Relaxed structures from a DFT study of these cases:
- Al on Zn's site with added H near the interface of amorphous Al2O3 on ZnO(11-20)
- Al on Zn's site near the interface of amorphous Al2O3 on ZnO(11-20)

They can include metastable forms and reference structures, such as a clean host or a free molecule. Learned potentials proposed many of the starting structures, and made any amorphous part.

A periodic cell (Al50HO139Zn64, net moment 1 μB), relaxed in r2SCAN:
254
Lattice="11.2082 0 0 0 10.4233 0 0 0 24.4161" pbc="T T T"
Zn 7.501 2.712 0.193
O 3.928 7.176 0.502
O 9.665 1.753 0.584
Zn 3.806 5.18 0.603
O 7.55 10.078 0.572
Zn 9.545 10.219 0.584
O 3.773 2.097 0.83
Zn 1.858 2.634 0.776
O 1.85 4.633 0.751
O 7.551 4.574 0.769
O 9.459 7.292 0.84
Zn 1.979 7.928 0.767
Zn 7.63 7.959 0.802
O 1.977 9.831 0.784
Zn 3.721 0.09 0.924
Zn 9.297 5.264 0.939
O 6.672 2.068 2.171
Zn 10.376 2.533 2.235
Zn 4.802 7.829 2.243
Zn 6.706 0.113 2.286
O 4.706 4.673 2.278
Zn 6.595 5.262 2.251
O 6.668 7.238 2.34
O 4.856 9.813 2.326
O 10.372 9.792 2.333
Zn 1.03 10.401 2.348
O 1.039 1.969 2.373
Zn 4.844 2.712 2.382
O 10.394 4.527 2.378
O 1.119 7.197 2.427
Zn 10.477 7.836 2.426
Zn 1.024 5.246 2.469
Zn 7.773 2.769 3.531
O 3.878 1.968 3.919
O 9.466 1.977 3.931
O 7.577 4.627 3.927
Zn 3.842 5.272 3.939
O 3.899 7.234 3.894
O 7.619 9.8 3.87
Zn 1.991 2.581 3.976
O 2.012 4.558 4.002
Zn 9.48 5.207 4.016
O 9.491 7.174 3.998
Zn 7.624 7.795 3.956
Zn 2.029 7.852 4.033
O 2.014 9.821 3.98
Zn 3.894 10.4 3.962
Zn 9.489 10.41 3.966
Zn 4.65 2.699 5.522
O 4.804 4.625 5.549
Zn 6.731 10.213 5.527
O 1.1 1.957 5.609
Zn 10.442 2.576 5.559
O 10.43 4.548 5.597
Zn 1.092 5.182 5.637
Zn 6.686 5.211 5.572
O 1.101 7.16 5.627
O 6.702 7.192 5.593
Zn 4.816 7.776 5.56
Zn 10.442 7.796 5.61
O 4.828 9.757 5.56
O 10.419 9.776 5.578
Zn 1.082 10.401 5.608
O 6.5 1.823 5.916
H 6.02 1.537 6.717
O 3.922 1.938 7.187
O 9.575 1.908 7.204
Zn 2.034 2.554 7.245
O 2.037 4.531 7.236
O 7.658 4.574 7.157
Zn 3.887 5.193 7.22
Zn 9.55 5.175 7.247
O 9.526 7.143 7.226
O 3.907 7.161 7.194
Zn 7.655 7.746 7.237
O 2.023 9.75 7.208
O 7.659 9.725 7.173
Zn 9.526 10.346 7.248
Zn 3.883 10.365 7.18
Zn 7.803 2.649 7.292
Zn 2.03 7.771 7.256
O 6.751 1.901 8.795
Zn 10.505 2.505 8.846
Zn 4.877 2.563 8.811
O 4.845 4.534 8.812
O 10.462 4.482 8.847
Zn 6.709 5.163 8.785
Zn 10.476 7.742 8.839
Zn 4.857 7.773 8.81
O 4.865 9.748 8.767
Zn 6.747 10.329 8.82
Zn 1.107 10.359 8.845
O 1.167 1.916 8.889
Zn 1.119 5.122 8.883
O 1.132 7.104 8.886
O 6.725 7.131 8.873
O 10.457 9.716 8.867
O 7.675 4.465 10.325
O 3.991 1.92 10.417
Zn 7.731 2.486 10.398
Zn 3.915 5.131 10.441
O 9.559 7.048 10.432
O 3.957 7.108 10.432
O 2.05 9.695 10.416
O 7.706 9.666 10.38
Zn 3.899 10.361 10.37
O 9.591 1.812 10.455
Zn 2.123 2.531 10.508
O 2.047 4.52 10.505
Zn 9.55 5.056 10.506
Zn 2.087 7.731 10.479
Zn 7.698 7.7 10.483
Zn 9.582 10.239 10.573
O 4.929 9.721 11.92
O 6.799 1.812 12.049
Zn 10.646 2.35 12.022
Zn 6.814 5.07 11.999
Zn 4.899 2.479 12.081
O 10.531 4.327 12.091
O 4.912 4.499 12.079
Zn 10.471 7.59 12.086
Zn 4.879 7.732 12.061
Zn 6.817 10.206 12.078
O 1.318 1.77 12.161
Zn 1.16 5.078 12.235
O 6.729 7.049 12.243
O 10.531 9.574 12.222
Zn 1.203 10.221 12.156
O 1.225 7.138 12.252
O 8.013 4.114 13.134
O 9.223 6.492 13.209
O 8.08 9.24 13.187
O 2.672 9.396 13.219
O 9.312 1.519 13.425
O 3.747 1.595 13.392
Al 7.765 2.431 13.432
O 2.482 4.159 13.392
O 3.767 6.768 13.411
Al 4.162 10.307 13.506
Al 4.022 5.01 13.582
Al 7.852 7.542 13.584
Al 2.302 7.743 13.591
Al 9.662 4.808 13.655
Al 2.191 2.387 13.764
Al 9.596 9.925 13.91
O 0.578 2.863 14.373
O 0.212 5.529 14.362
O 5.546 9.961 14.458
O 11.103 0.251 14.618
O 6.792 1.991 14.825
O 9.942 8.326 14.845
Al 10.399 1.937 14.854
O 4.923 4.215 14.858
O 9.518 3.697 15.092
O 1.37 8.105 15.102
Al 11.149 7.058 15.158
Al 1.279 4.334 15.315
O 7.513 7.319 15.336
Al 6.793 0.258 15.383
O 8.555 10.377 15.519
O 2.434 0.358 15.729
O 2.729 5.541 15.719
Al 0.996 9.847 15.716
O 2.522 2.979 15.783
Al 6.165 3.22 15.95
Al 3.784 4.152 16.261
O 6.871 4.857 16.256
O 4.966 7.712 16.326
Al 8.97 7.791 16.278
Al 6.294 6.523 16.43
O 10.136 1.812 16.618
O 10.297 6.642 16.646
Al 9.963 3.567 16.797
Al 3.168 1.507 16.859
O 4.661 2.688 16.942
O 0.361 4.351 16.898
Al 3.432 6.745 16.979
O 6.333 0.075 17.067
Al 9.447 0.179 17.091
O 11.092 9.731 17.214
O 7.284 2.752 17.358
O 4.549 5.379 17.468
Al 5.021 9.13 17.617
O 1.722 6.821 17.737
O 8.704 8.791 17.684
O 3.94 0.076 17.862
Al 7.422 4.581 17.921
Al 0.177 5.91 17.99
O 7.193 6.583 18.007
Al 7.017 1.265 18.227
O 9.191 4.44 18.16
O 2.141 1.61 18.43
O 3.87 7.902 18.408
O 8.666 0.735 18.626
O 2.767 4.166 18.863
Al 7.578 8.09 18.873
Al 11.101 9.04 18.865
Al 4.495 4.495 19.032
Al 1.313 3.059 19.094
O 10.683 7.316 19.128
O 6.134 9.104 19.142
Al 2.825 0.155 19.196
O 6.254 4.179 19.236
Al 2.355 7.668 19.151
O 1.627 9.259 19.314
O 10.855 2.396 19.369
O 0.386 4.764 19.426
Al 9.962 3.958 19.753
O 6.276 1.483 19.915
Al 9.671 1.269 20.085
O 10.378 9.955 20.199
O 8.633 2.787 20.317
Al 5.714 10.263 20.437
Al 6.957 3.139 20.518
O 2.175 6.658 20.494
O 8.146 7.735 20.5
Al 9.794 6.969 20.637
Al 2.301 4.819 20.66
O 3.909 10.315 20.658
O 4.173 4.739 20.778
O 1.76 3.048 20.868
O 9.463 5.243 20.907
O 6.862 4.389 21.808
O 11.019 7.633 21.773
O 6.634 9.66 21.826
O 1.368 0.175 22.03
O 10.123 1.185 21.975
Al 10.866 9.94 21.961
Al 5.267 5.094 22.094
O 5.443 6.855 22.133
Al 1.593 7.103 22.146
Al 7.09 7.792 22.108
Al 1.634 1.981 22.201
Al 3.125 10.124 22.334
O 1.813 5.279 22.363
Al 8.634 4.954 22.495
O 2.918 8.285 22.533
O 3.287 1.59 22.715
O 8.453 6.792 22.796
O 8.77 3.314 23.106
Al 10.107 2.281 23.369
Al 4.564 7.935 23.397
O 10.15 9.227 23.44
O 0.661 2.785 23.493
O 4.616 4.186 23.497
O 6.113 1.588 23.602
O 10.284 5.327 23.597
Al 10.214 7.367 23.553
O 4.505 9.824 23.566
Al 6.348 10.173 23.589
Al 4.541 2.41 23.656
Al 0.828 5.088 23.771
O 6.376 8.259 23.8
O 0.863 6.994 23.916

A periodic cell (Al50HO139Zn64, charge -1), relaxed in r2SCAN:
254
Lattice="11.2082 0 0 0 10.4233 0 0 0 24.4161" pbc="T T T"
Zn 7.521 2.736 0.241
O 3.931 7.189 0.495
O 9.68 1.762 0.58
O 7.537 4.672 0.621
Zn 3.811 5.192 0.608
O 7.559 10.093 0.552
Zn 9.551 10.23 0.585
O 1.856 4.644 0.742
O 3.783 2.107 0.835
Zn 1.866 2.651 0.796
O 9.464 7.314 0.832
Zn 1.984 7.939 0.768
Zn 7.629 7.977 0.804
O 1.981 9.846 0.759
Zn 3.726 0.1 0.929
Zn 9.293 5.289 0.952
O 6.738 2.138 2.15
Zn 6.63 5.232 2.199
Zn 4.819 7.836 2.247
Zn 6.726 0.181 2.259
Zn 10.347 2.541 2.256
O 4.726 4.676 2.26
O 6.675 7.227 2.325
O 4.882 9.828 2.311
O 10.379 9.796 2.323
Zn 1.03 10.419 2.33
O 1.037 1.983 2.377
Zn 4.884 2.712 2.39
O 10.399 4.538 2.355
O 1.123 7.203 2.415
Zn 10.482 7.844 2.427
Zn 1.025 5.253 2.464
Zn 7.614 2.651 3.846
O 7.626 9.814 3.829
Zn 3.889 0.011 3.929
O 3.915 1.992 3.933
O 9.47 1.991 3.927
O 7.572 4.628 3.881
Zn 3.855 5.24 3.932
O 3.906 7.216 3.882
Zn 7.64 7.834 3.917
O 2.025 9.818 3.95
Zn 9.491 0.016 3.951
Zn 2.027 2.579 3.98
O 2.015 4.558 3.984
Zn 9.46 5.176 3.992
O 9.487 7.155 3.979
Zn 2.042 7.848 4.022
Zn 6.611 5.343 5.404
Zn 6.651 10.323 5.427
O 6.712 1.939 5.487
Zn 10.433 2.569 5.549
O 4.82 4.586 5.536
Zn 4.787 7.807 5.547
O 4.797 9.777 5.542
O 10.447 9.752 5.537
O 1.097 1.955 5.595
Zn 4.846 2.602 5.564
O 10.424 4.55 5.59
Zn 1.101 5.169 5.619
O 1.107 7.148 5.614
O 6.699 7.288 5.575
Zn 10.451 7.774 5.574
Zn 1.108 10.402 5.583
H 7.592 3.818 6.974
Zn 7.663 1.741 7.148
O 7.631 4.778 7.097
O 7.651 9.894 7.148
O 3.923 1.944 7.171
O 9.576 1.863 7.192
Zn 2.041 2.549 7.219
O 2.033 4.527 7.228
Zn 3.892 5.161 7.182
Zn 9.625 5.231 7.235
O 3.903 7.137 7.174
O 9.505 7.196 7.22
Zn 2.029 7.765 7.243
Zn 7.645 7.852 7.205
O 2.024 9.744 7.201
Zn 9.647 10.262 7.233
Zn 3.887 10.39 7.172
O 6.726 1.843 8.825
Zn 4.88 2.547 8.772
Zn 10.479 2.504 8.816
O 4.847 4.529 8.805
O 10.454 4.486 8.839
Zn 6.669 5.217 8.827
O 6.732 7.181 8.846
Zn 4.824 7.743 8.794
Zn 10.485 7.724 8.849
O 4.815 9.715 8.776
Zn 1.128 10.365 8.839
O 1.152 1.92 8.874
Zn 1.129 5.109 8.874
O 1.137 7.092 8.884
O 10.478 9.696 8.898
Zn 6.676 10.245 8.889
O 7.668 4.475 10.315
O 3.987 1.924 10.405
Zn 7.733 2.493 10.368
Zn 3.906 5.115 10.432
O 9.561 7.037 10.444
O 3.955 7.094 10.44
O 7.711 9.648 10.406
O 2.038 9.692 10.431
Zn 3.881 10.365 10.377
O 9.587 1.817 10.451
Zn 2.114 2.526 10.484
O 2.038 4.515 10.513
Zn 9.554 5.048 10.503
Zn 2.084 7.727 10.475
Zn 7.702 7.684 10.487
Zn 9.583 10.246 10.576
O 4.924 9.726 11.928
O 6.8 1.818 12.044
Zn 10.641 2.355 12.011
Zn 6.809 5.068 11.998
Zn 4.896 2.477 12.061
O 10.527 4.331 12.102
O 4.908 4.499 12.084
Zn 10.471 7.594 12.089
Zn 4.878 7.732 12.057
Zn 6.814 10.213 12.089
O 1.313 1.777 12.159
Zn 1.158 5.085 12.232
O 10.52 9.577 12.24
Zn 1.191 10.224 12.16
O 6.727 7.047 12.255
O 1.224 7.142 12.264
O 8.011 4.122 13.141
O 9.226 6.501 13.231
O 8.067 9.247 13.212
O 2.665 9.407 13.234
O 9.31 1.528 13.431
O 3.742 1.605 13.393
Al 7.762 2.437 13.427
O 2.477 4.171 13.405
O 3.767 6.774 13.423
Al 4.156 10.317 13.51
Al 4.022 5.015 13.583
Al 7.846 7.545 13.594
Al 2.3 7.75 13.598
Al 2.183 2.397 13.743
Al 9.661 4.813 13.664
Al 9.591 9.931 13.92
O 0.582 2.865 14.384
O 0.209 5.53 14.375
O 5.534 9.976 14.472
O 11.098 0.257 14.629
O 6.79 2.003 14.824
Al 10.397 1.944 14.86
O 4.919 4.229 14.868
O 9.936 8.336 14.864
O 9.52 3.703 15.103
O 1.365 8.108 15.111
Al 11.141 7.063 15.163
Al 1.28 4.336 15.325
O 7.505 7.322 15.346
Al 6.79 0.271 15.386
O 8.551 10.394 15.527
O 2.724 5.55 15.735
Al 0.991 9.85 15.725
O 2.429 0.358 15.75
O 2.521 2.988 15.804
Al 6.165 3.229 15.952
Al 3.782 4.162 16.272
O 6.871 4.863 16.263
O 4.961 7.723 16.331
Al 8.962 7.789 16.287
Al 6.283 6.526 16.439
O 10.139 1.817 16.626
O 10.291 6.643 16.654
Al 9.964 3.571 16.809
Al 3.163 1.518 16.867
O 4.665 2.699 16.95
O 0.361 4.356 16.912
Al 3.424 6.756 16.985
O 6.33 0.089 17.072
Al 9.445 0.184 17.097
O 11.087 9.733 17.223
O 7.289 2.759 17.358
O 4.555 5.396 17.473
Al 5.017 9.144 17.618
O 1.713 6.833 17.746
O 8.696 8.798 17.685
O 3.94 0.091 17.874
Al 7.424 4.585 17.927
Al 0.17 5.918 18.002
O 7.19 6.59 18.011
Al 7.017 1.277 18.232
O 9.192 4.45 18.168
O 2.137 1.62 18.437
O 3.863 7.916 18.408
O 8.664 0.741 18.629
O 2.769 4.178 18.857
Al 7.572 8.099 18.874
Al 11.094 9.039 18.873
Al 4.497 4.505 19.035
Al 1.311 3.072 19.096
O 10.668 7.318 19.139
O 6.127 9.113 19.141
Al 2.819 0.166 19.205
O 6.254 4.183 19.238
Al 2.352 7.68 19.158
O 1.622 9.268 19.318
O 10.853 2.408 19.371
O 0.385 4.773 19.437
Al 9.957 3.967 19.767
O 6.272 1.493 19.916
Al 9.672 1.277 20.089
O 10.375 9.964 20.199
O 8.628 2.79 20.311
Al 5.709 10.274 20.438
Al 6.957 3.148 20.532
O 2.179 6.667 20.497
O 8.138 7.747 20.496
Al 2.301 4.83 20.663
Al 9.778 6.972 20.661
O 3.907 10.325 20.66
O 4.174 4.753 20.777
O 1.768 3.056 20.865
O 9.453 5.243 20.924
O 6.858 4.403 21.809
O 11.025 7.646 21.769
O 6.638 9.674 21.819
O 1.372 0.191 22.023
O 10.133 1.196 21.969
Al 10.873 9.952 21.96
Al 5.266 5.106 22.1
O 5.444 6.867 22.127
Al 7.092 7.807 22.109
Al 1.639 1.997 22.205
Al 1.592 7.111 22.152
Al 3.125 10.137 22.343
O 1.807 5.286 22.359
Al 8.626 4.962 22.536
O 2.919 8.297 22.528
O 3.29 1.601 22.717
O 8.474 6.82 22.776
O 8.767 3.302 23.091
Al 10.111 2.289 23.368
Al 4.568 7.948 23.396
O 10.161 9.243 23.435
O 0.662 2.808 23.486
O 4.604 4.196 23.49
O 6.115 1.603 23.592
O 10.28 5.335 23.596
Al 10.22 7.383 23.555
O 4.51 9.834 23.558
Al 6.351 10.193 23.582
Al 4.547 2.421 23.662
Al 0.823 5.085 23.768
O 6.38 8.273 23.791
O 0.865 7 23.913

A periodic cell (Al50HO139Zn64, charge +1), relaxed in r2SCAN:
254
Lattice="11.2082 0 0 0 10.4233 0 0 0 24.4161" pbc="T T T"
Zn 7.518 2.703 0.246
O 3.94 7.171 0.522
O 9.678 1.742 0.589
Zn 3.828 5.171 0.613
O 7.561 10.058 0.591
Zn 9.553 10.21 0.582
O 3.78 2.093 0.849
Zn 1.861 2.625 0.787
O 1.871 4.627 0.755
O 7.556 4.591 0.756
O 9.466 7.284 0.843
Zn 1.985 7.924 0.76
Zn 7.632 7.935 0.811
O 1.995 9.822 0.819
Zn 3.741 0.083 0.924
Zn 9.31 5.25 0.917
O 6.714 2.09 2.198
Zn 10.342 2.536 2.246
Zn 4.822 7.821 2.247
Zn 6.724 0.136 2.289
O 4.73 4.666 2.301
Zn 6.631 5.226 2.261
O 4.873 9.807 2.338
O 10.376 9.784 2.346
O 1.033 1.979 2.389
Zn 4.877 2.695 2.389
O 10.41 4.532 2.367
O 1.127 7.194 2.439
O 6.682 7.215 2.373
Zn 10.483 7.829 2.418
Zn 1.025 10.414 2.352
Zn 1.037 5.244 2.452
Zn 7.618 2.63 3.833
Zn 3.897 0.002 3.943
O 3.899 1.988 3.946
O 9.473 1.987 3.933
Zn 3.854 5.249 3.946
O 3.922 7.221 3.92
O 7.61 9.812 3.901
Zn 9.479 0.01 3.954
Zn 2.018 2.581 3.974
O 2.025 4.563 3.997
O 7.596 4.606 3.969
Zn 9.474 5.196 3.969
O 9.487 7.171 4.003
Zn 7.633 7.839 3.963
Zn 2.051 7.86 4.02
O 2.026 9.826 3.989
Zn 6.583 5.286 5.421
O 6.691 1.98 5.487
Zn 10.435 2.574 5.542
Zn 6.695 10.406 5.527
Zn 1.089 0 5.599
O 1.097 1.975 5.607
Zn 4.818 2.595 5.562
O 4.809 4.586 5.586
O 10.446 4.558 5.56
Zn 1.107 5.202 5.602
O 1.105 7.178 5.624
O 6.709 7.192 5.625
Zn 4.821 7.834 5.563
Zn 10.454 7.831 5.575
O 4.831 9.798 5.561
O 10.426 9.799 5.574
Zn 7.647 2.381 7.099
O 9.539 1.932 7.187
O 3.908 1.97 7.178
Zn 2.032 2.581 7.228
O 2.004 4.56 7.23
Zn 3.848 5.205 7.2
Zn 9.693 5.266 7.18
O 3.906 7.176 7.184
O 9.522 7.196 7.211
Zn 2.027 7.798 7.25
Zn 7.658 7.826 7.232
O 2.025 9.772 7.206
O 7.644 9.798 7.152
Zn 3.884 10.416 7.169
Zn 9.535 10.368 7.236
O 7.782 4.462 7.418
H 8.128 4.21 8.3
O 6.744 1.921 8.775
Zn 10.478 2.522 8.819
Zn 4.877 2.554 8.784
O 4.772 4.54 8.813
O 10.435 4.512 8.832
Zn 4.806 7.834 8.808
Zn 10.474 7.781 8.845
O 4.841 9.788 8.764
Zn 1.105 10.391 8.838
Zn 6.722 10.353 8.817
O 1.147 1.947 8.87
Zn 1.104 5.14 8.888
Zn 6.505 5.32 8.92
O 1.123 7.124 8.875
O 6.706 7.223 8.866
O 10.451 9.748 8.86
O 7.658 4.493 10.266
O 9.58 1.846 10.439
O 3.981 1.95 10.402
Zn 7.714 2.49 10.388
O 3.944 7.115 10.416
O 9.546 7.074 10.417
O 2.039 9.713 10.403
O 7.696 9.709 10.371
Zn 3.881 10.393 10.378
Zn 2.105 2.539 10.506
O 2.01 4.529 10.502
Zn 3.861 5.138 10.471
Zn 9.545 5.088 10.521
Zn 2.071 7.752 10.481
Zn 7.699 7.756 10.506
Zn 9.575 10.271 10.575
O 4.921 9.727 11.9
O 6.789 1.828 12.033
Zn 10.643 2.36 12.021
Zn 6.811 5.078 12.002
Zn 4.887 2.494 12.079
O 10.524 4.338 12.073
O 4.91 4.516 12.066
Zn 10.461 7.604 12.09
Zn 4.867 7.744 12.056
Zn 6.802 10.221 12.097
O 1.312 1.776 12.151
O 1.216 7.149 12.238
O 6.722 7.058 12.218
O 10.529 9.585 12.202
Zn 1.197 10.232 12.162
Zn 1.148 5.088 12.252
O 8.018 4.111 13.095
O 9.206 6.487 13.173
O 8.088 9.235 13.157
O 2.673 9.397 13.2
O 9.308 1.521 13.407
O 3.743 1.597 13.376
Al 7.763 2.434 13.424
O 2.484 4.158 13.366
O 3.758 6.773 13.392
Al 4.158 10.312 13.5
Al 9.659 4.812 13.647
Al 4.014 5.018 13.585
Al 7.848 7.544 13.576
Al 2.294 7.749 13.585
Al 2.192 2.39 13.778
Al 9.592 9.924 13.906
O 0.206 5.54 14.345
O 0.566 2.874 14.352
O 5.569 9.967 14.416
O 11.102 0.251 14.603
Al 10.394 1.938 14.842
O 6.791 1.994 14.813
O 4.924 4.215 14.844
O 9.932 8.314 14.826
O 9.505 3.699 15.077
O 1.368 8.114 15.093
Al 11.152 7.064 15.164
Al 1.27 4.339 15.31
O 7.506 7.313 15.321
Al 6.792 0.262 15.378
O 8.554 10.375 15.503
O 2.437 0.37 15.698
O 2.731 5.542 15.698
Al 0.996 9.856 15.713
O 2.517 2.98 15.756
Al 6.164 3.215 15.947
Al 3.782 4.148 16.248
O 6.87 4.852 16.25
O 4.962 7.711 16.317
Al 8.961 7.783 16.272
Al 6.289 6.519 16.424
O 10.131 1.812 16.603
O 10.294 6.643 16.642
Al 9.956 3.567 16.787
Al 3.169 1.5 16.853
O 4.654 2.679 16.919
O 0.353 4.358 16.88
Al 3.432 6.742 16.975
O 6.328 0.072 17.058
Al 9.445 0.176 17.085
O 11.094 9.732 17.206
O 7.278 2.744 17.352
O 4.547 5.371 17.456
Al 5.021 9.121 17.62
O 1.723 6.818 17.728
O 8.701 8.793 17.671
O 3.929 0.062 17.848
Al 7.422 4.577 17.916
Al 0.176 5.909 17.989
O 7.196 6.585 17.995
Al 7.017 1.258 18.225
O 9.189 4.434 18.153
O 2.146 1.609 18.422
O 3.876 7.888 18.409
O 8.669 0.733 18.62
O 2.772 4.164 18.866
Al 7.583 8.088 18.871
Al 11.104 9.04 18.863
Al 4.498 4.5 19.032
Al 1.317 3.055 19.101
O 10.684 7.316 19.124
Al 2.356 7.662 19.148
O 6.138 9.105 19.139
Al 2.827 0.152 19.194
O 6.255 4.177 19.23
O 1.631 9.255 19.309
O 10.859 2.389 19.366
O 0.385 4.757 19.414
Al 9.963 3.951 19.747
O 6.278 1.477 19.913
Al 9.675 1.265 20.084
O 10.382 9.953 20.201
O 8.636 2.781 20.317
Al 5.72 10.258 20.442
Al 6.959 3.135 20.513
O 2.177 6.652 20.493
O 8.149 7.729 20.498
Al 9.798 6.963 20.637
Al 2.315 4.814 20.666
O 3.913 10.312 20.657
O 4.183 4.736 20.781
O 1.765 3.044 20.873
O 9.466 5.236 20.904
O 6.867 4.382 21.805
O 11.025 7.62 21.776
O 6.636 9.652 21.835
O 1.376 0.173 22.039
O 10.133 1.185 21.98
Al 10.873 9.941 21.963
Al 5.275 5.086 22.101
O 5.448 6.847 22.144
Al 1.599 7.095 22.148
Al 7.096 7.784 22.112
Al 1.644 1.98 22.209
Al 3.133 10.119 22.336
O 1.833 5.274 22.368
Al 8.633 4.943 22.49
O 2.924 8.278 22.544
O 3.296 1.585 22.729
O 8.46 6.784 22.797
O 8.77 3.311 23.127
Al 10.112 2.28 23.373
Al 4.571 7.926 23.406
O 10.164 9.22 23.444
O 0.67 2.79 23.502
O 4.628 4.179 23.51
Al 10.223 7.357 23.549
O 6.122 1.576 23.637
O 10.299 5.32 23.591
O 4.512 9.815 23.575
Al 6.358 10.164 23.602
Al 4.553 2.402 23.671
Al 0.842 5.069 23.768
O 6.383 8.25 23.813
O 0.872 6.983 23.924
